Computed values

DD-RSH-CAM gives a Sc substitutional on In in ordered In0.125Al0.875N in #8 (atomically ordered alloy) (remark: less sure for a partly filled d or f shell) a transition level above valence band (+1/0) of 0.27 eV and a transition level below conduction band (+1/0) of 4.95 eV. r2SCAN with HSE06 band edges predicts that Ir on B's site in zinc-blende BP in F-43m (remark: spin-orbit coupling matters here, and is left out; less sure for a partly filled d or f shell; a charge may not be stable) has a transition level above valence band (0/-1) of 1.92 eV and a transition level below conduction band (0/-1) of 0.05 eV.